First-principles data

crystal & symmetry & case & method & lowest optical phonon at the zone centre (negative if imaginary) [cm⁻¹] \\
\hline
tetragonal HfSiO4 & I41/amd, No. 141 & +1.5% uniaxial strain along [001], other dimensions held & r2SCAN meta-GGA & 143.6 \\